Computed values

compound & symmetry & case & functional & result \\
\hline
SrZnAsF & - & thin film exposing the (100) face, thickness ~8 Å, P replacing the outermost As atoms & PBEsol & mean distance to the nearest neighbour 2.391 Å; height between the outermost atoms 6.263 Å; distance from a replaced site to the nearest atom of the rest of the film 2.325 Å \\
ZrTa$_5$Ru$_6$(001) slab & P2/m, No. 10 & film thickness 13.6 Å & rMS-RPBEl & density of states within about 0.2 eV of the Fermi level 0.663 states/eV per atom \\